DFT results

c-Si, defect pair of substitutional Te and a N interstitial, charge +1, Cs symmetry, local vibrational mode: the 3rd highest of 3, mostly of atoms other than the defect's N by HSE06 at r²SCAN's lattice => vibrational wavenumber in the harmonic approximation using a cell with 64 sites and a single k point 610 cm⁻¹
a-HfO2 with a surface OH coverage of 6.7 per nm², reaction Hf(NEtMe)4 → HfC12H32N4(H)* (in which the surface's O-H bond parts, with what it took from the surface in brackets; Hf(NEtMe)4 = tetrakis(ethylmethylamido)hafnium) at a full inhibitor layer of butanethiol (bound by BuSH + OH* → C4H9S* + H2O; 3.3 per nm²), simulation cell cross-section 1.19 nm² by optB88-vdW//r²SCAN+rVV10 (remark: not checked against measurements; from a constrained structure, not a true saddle; one patch of a glass that a learned potential made; the top may be a constrained point on the way into the layer) => ETS relative to the separated reactants -0.57 eV, ΔE‡ shift of the TS level by the inhibitor (inhibited − uninhibited, best site on each) 1.16 eV
a-SiO2 with a surface OH coverage of 4.1 per nm², reaction O-H* + Hf(OtBu)4 → O-Hf(OtBu)3* + tBuOH (Hf(OtBu)4 = tetrakis(tert-butoxo)hafnium) at a full inhibitor layer of (dimethylamino)trimethylsilane (bound by SiMe3(NMe2) + H* → SiC3H9* + C2H7N; 2.8 per nm²), at a gas pressure of 10 Pa, in a 1.45 nm² simulation cell by transition-state theory on rev-vdW-DF2//r²SCAN+rVV10 (remark: not checked against measurements; from a constrained structure, not a true saddle; one patch of a glass that a learned potential made; the slab has a lower form; with estimated vibrations) => log10 of the site-normalized net reaction rate in s⁻¹ at 150 °C, with competing channels neglected -30.2, log10 of the site-normalized net reaction rate in s⁻¹ at 250 °C, with competing channels neglected -26.0, log10 of the site-normalized net reaction rate in s⁻¹ at 350 °C, with competing channels neglected -23.1
InGaZnO4 (amorphous), Ga atom (bonded to 4 O; 2.73 Å from the defect) at interstitial H (charge -1; as a hydroxyl; nearest metals Zn at 2.4 Å, Ga at 2.5 Å, Ga at 2.7 Å, Zn at 2.9 Å and Zn at 2.9 Å) by DFT (r2SCAN) (remark: not checked against measurements; a learned potential made the glass; it may ionize in a larger cell; metals trap two of the electrons, and in HSE06 such forms are almost never as stable as charge +1; without the cell's charged background, about 0.2 eV higher per unit of positive charge; with the core hole its sign may differ) => Ga 1s binding energy shift without final-state effects, relative to the Ga average in the defect-free film 0.15 eV, initial-state Ga 1s core-level shift (CLS) from the same atom's binding energy in the pristine structure 0.30 eV
CHCCHCHCC* → CCCHCHCC* + H* on Mo(111) by RPBE//rev-vdW-DF2 => activation energy from the adsorbed reactant 0.55 eV
reaction Ru(CH2CHCHCH2)(PhEt)* → Ru(CH2CHCHCH2)* + PhEt* on Ru(0001) precovered with 3.8 NH per nm², 1.59 nm² cell, PhEt: ethylbenzene by rev-vdW-DF2 => dTS(Ru-C), breaking bond 2.54 Å, abs(ν_imag) at the TS, rigid slab 107 cm⁻¹, q_Bader(ads) at the TS -0.48 e
Co (P63/mmc), cleavage through a sheet of Re on Co sites in the (0001) plane, 4.78 Re per nm² or 1 per 4 primitive cells of the plane, neutral cell, cut between atomic planes 1.98 Å apart by DFT (PBEsol) (remark: not checked against measurements) => relaxed work of separation W_sep (both surfaces combined) 5.32 J m⁻²